Computed values

PBEsol predicts that a W substitutional on Nb in NbTa$_2$N$_3$ in P$\bar{6}$2m (sublattice concentration 1/6) has a lattice constant a of 5.182 Å, a lattice constant c of 5.786 Å, a mean distance from the doped site to its 6 nearest neighbours of 2.133 Å and a change in volume per atom of -0.325 %.
r2SCAN predicts that a (10$\bar{1}$0)-oriented surface of CrTiP in P$\bar{6}$2m (slab thickness = 22.2 Å) (remark: doubtful: it includes the strain energy of another functional's geometry) has a surface energy of 2.7 J/m².
PBEsol predicts that a (110)-oriented surface of osbornite (titanium mononitride) (slab thickness = 7.5 Å) (remark: doubtful: it includes the strain energy of another functional's geometry) has a surface energy of 3.0 J/m².
PET-OMAD-S (machine-learned potential) predicts that a (11$\bar{2}$0)-oriented surface of CdSiCS in P3m1 (slab thickness = 8.3 Å) has a surface energy of 0.5 J/m².
PET-MAD-S 1.6 (machine-learned potential) predicts that a Ta substitutional on Mo in MoWSe$_2$Te$_2$ in P$\bar{6}$m2 (sublattice concentration 1/4) (remark: doubtful: it includes the strain energy of another functional's geometry) has a substitution energy of -0.3 eV.
SCAN gives a Cl substitutional on O (4-fold site) in Be$_4$TeO$_7$ in F$\bar{4}$3m (sublattice concentration 1/28) (remark: doubtful) a net spin moment of the cell of 0.405 μB and a largest spin moment on one atom of 0.030 μB.
HSE06 gives a (0001)-oriented surface of β-germanium(IV) nitride (slab thickness = 7.7 Å) an ionization potential of 6.8 eV.
r2SCAN gives Al$_3$PAs$_2$ in I$\bar{4}$m2 a lattice constant a of 3.966 Å and a lattice constant c of 16.82 Å.
PBEsol gives AgK$_2$As in Cmcm an energy of formation of -0.4 eV per atom.
WC gives a neutral Si monovacancy (site 1 of 6) in Ti$_3$ZrSi$_8$ in Cm (24-atom supercell, referenced to the pure elements) (remark: doubtful: it includes the strain energy of another functional's geometry) a defect formation energy of 1.4 eV.
PET-OMat-S (machine-learned potential) gives an Al substitutional on Si (site 3 of 5) in GeSi$_5$N$_8$ in Pm (sublattice concentration 1/10) a substitution energy of 0.7 eV.
PBEsol predicts that a (100)-oriented surface of GaIn$_2$As$_3$ in I$\bar{4}$m2 (slab thickness = 6.3 Å) has an ionization potential of 4.9 eV.
PET-OMAD-S+D3(BJ) (machine-learned potential) gives BiSbSeTe$_2$ in R3m a bulk modulus of 46 GPa.
PBE gives a neutral Zr monovacancy in ZrHf$_2$C$_2$N in P3m1 (+2.4% biaxial strain in the (0001) plane, 24-atom supercell) a mean outward shift of the defect site's first shell of neighbours of 0.109 Å and a largest shift of a host atom of 0.137 Å.
PET-OMat-S (machine-learned potential) gives a (010)-oriented surface of FeB-type titanium monosilicide in Pnma (slab thickness = 3.6 Å) a surface energy of 1.9 J/m².
r2SCAN predicts that a nanosheet of monoclinic ordered GeS₀.₂₅Se₀.₂₅Te₀.₅ in Pm (1 monolayer) (remark: doubtful) has a mean electron mass of 0.27 electron masses.